Computed values

## amorphous HfO2 with 6.7 OH per nm², reaction O-H* + Ge2H6 → O-GeH3* + GeH4, 1.19 nm² cell
ωB97M-V//r2SCAN+rVV10 results
remark: not checked against measurements; one patch of a glass that a learned potential made
ΔE_rxn (separated reactants → adsorbed products): -0.50 eV
energy of the separated products relative to the separated reactants: 0.00 eV
desorption energy of the gaseous by-product: 0.50 eV

## Ru(0001)-(2×2)-O (0.25 ML, hcp sites), reaction Ru(tmm)(CO)3 → Ru(tmm)(CO)2* + CO* (Ru(tmm)(CO)3 = tricarbonyl(trimethylenemethane)ruthenium) at a full inhibitor layer of aniline (bound by aniline → C6H6N* + ½ H2; 4.0 per nm²), less one molecule per cell,, 1.76 nm² of surface per supercell
optB88-vdW//r2SCAN+rVV10 results
remark: not checked against measurements; a higher saddle may lie on the way; from a constrained structure, not a true saddle; the top may be a constrained point on the way into the layer
saddle-point energy relative to the isolated reactants: -0.34 eV
shift of the transition-state energy by the inhibitor, inhibited less uninhibited surface, each at its best site: 1.81 eV

## TiN (100), bare, reaction Si2Cl6 → Si(SiCl3)Cl2* + Cl* at a full inhibitor layer of aniline (bound by aniline → C6H6N* + ½ H2; 4.5 per nm²), 10 Pa gas pressure, 1.78 nm² cell
transition-state theory on optB88-vdW//r2SCAN+rVV10 results
remark: not checked against measurements; from a constrained structure, not a true saddle; its electronic state is in doubt; the product can fall back, so it assumes a further step that takes 1 s; the top may be a constrained point on the way into the layer; with estimated vibrations
lg(r_net / s⁻¹) per site, competing pathways excluded, T = 250 °C: -22.2
lg(r_net / s⁻¹) per site, competing pathways excluded, T = 400 °C: -20.3
lg(r_net / s⁻¹) per site, competing pathways excluded, T = 550 °C: -19.1

## a-SiO2 with 4.1 F/nm², reaction RuCp2 → Ru(C5H5)* + C5H5* (opening one of the surface's Si-O bonds; RuCp2 = bis(cyclopentadienyl)ruthenium), 1.45 nm² of surface per supercell
optB88-vdW//r2SCAN+rVV10 results
remark: not checked against measurements; one patch of a glass that a learned potential made; the slab has a lower form
ΔE_rxn (separated reactants → adsorbed products): 2.31 eV

## W (110), bare, reaction Hf(NMe2)4 → Hf(NMe2)3* + NMe2* (Hf(NMe2)4 = tetrakis(dimethylamido)hafnium) at a full inhibitor layer of benzoic acid (bound by PhCOOH → C7H5O2* + ½ H2; 2.0 per nm²), 1.48 nm² of surface per supercell
r2SCAN+rVV10 results
remark: the inhibitors move aside, over an unknown barrier
d(Hf–N) of the reacting pair at the TS: 2.66 Å
d(N–W) of the reacting pair at the TS: 2.64 Å

## Cu (100), bare, reaction Ru(tmm)(CO)3 → C7H5O3Ru* + H* (by C-H scission; Ru(tmm)(CO)3 = tricarbonyl(trimethylenemethane)ruthenium), 10 Pa gas pressure, 1.01 nm² cell
transition-state theory on r2SCAN+rVV10 results
remark: this method missed its lab check on sticking probabilities; the adsorbed molecule has a nearly broken bond
Arrhenius activation energy for reaction from the adsorbed state (250 °C): 1.55 eV
log10 A (s⁻¹), reaction from the adsorbed state, 250 °C: 12.8
log10(k/s⁻¹) from the adsorbed state at 250 °C: -2.2